Computed values

Task: estimate the MEAM (force field) result for the W-Ni compound WNi7 [Fm-3m].
Answer: aggregate compressional wave velocity VP 6.159 km/s, transverse wave speed cT in a polycrystalline solid 3.248 km/s and θD from the mean sound velocity 479.8 K

Q: What does PET-OMat-S (machine-learned potential) give for the Tb-Fe-Au compound TbFe4Au [F-43m]?
A: The aggregate compressional wave velocity VP is 4.274 km/s, the transverse wave speed cT in a polycrystalline solid is 2.335 km/s and the θD from the mean sound velocity is 313.8 K.

Q: What does MACE-MPA-0 (machine-learned potential) give for the barium indium oxide Ba3InO [Pm-3m]?
A: The aggregate compressional wave velocity VP is 3.259 km/s, the transverse wave speed cT in a polycrystalline solid is 1.873 km/s and the θD from the mean sound velocity is 191.3 K.

Q: What does DFT (PBEsol) give for Mn3NP [Cmcm]?
A: The aggregate compressional wave velocity VP is 7.612 km/s, the transverse wave speed cT in a polycrystalline solid is 4.027 km/s and the θD from the mean sound velocity is 623.1 K.

Q: What does r2SCAN meta-GGA give for the Cr-Fe-Cu compound CrFe2Cu [I4/mmm] (remark: doubtful)?
A: The aggregate compressional wave velocity VP is 5.577 km/s, the transverse wave speed cT in a polycrystalline solid is 3.199 km/s and the θD from the mean sound velocity is 460.7 K.

Q: What does PET-OMat-S (machine-learned potential) give for the calcium cadmium oxide Ca3CdO [Pm-3m]?
A: The aggregate compressional wave velocity VP is 4.667 km/s, the transverse wave speed cT in a polycrystalline solid is 2.594 km/s and the θD from the mean sound velocity is 299.5 K.

Task: estimate the DFT (PBEsol) result for the Co-Cu-Al compound Co2CuAl4 [C2/m].
Answer: aggregate compressional wave velocity VP 6.062 km/s, transverse wave speed cT in a polycrystalline solid 3.220 km/s and θD from the mean sound velocity 451.3 K

Task: estimate the HSE06 hybrid DFT result for the Fe-Pd-Ni compound Fe2Pd3Ni3 [Pmmm] (remark: doubtful: it relaxed to a cell whose proportions differ from the given one's by over 8%).
Answer: aggregate compressional wave velocity VP 4.964 km/s, transverse wave speed cT in a polycrystalline solid 2.618 km/s and θD from the mean sound velocity 367.3 K